amorphous InGaZnO4 cooled from the melt at 270 K/ps, O atom (neighbours Zn at 2.00 Å (which has 4 O), In at 2.04 Å (5 O), Ga at 2.04 Å (5 O), In at 2.33 Å (5 O); 2.92 Å from the defect) at an O vacancy (charge 0; the missing O was bonded to 2 In and 2 Zn; nearest metals Zn at 1.7 Å, In at 1.9 Å, In at 2.1 Å, Zn at 2.6 Å and Zn at 3.2 Å); r²SCAN ΔSCF (remark: not checked against measurements; a learned potential made the glass); core-level O 1s binding-energy shift (relative to its element's mean in the defect-free film) -0.39 eV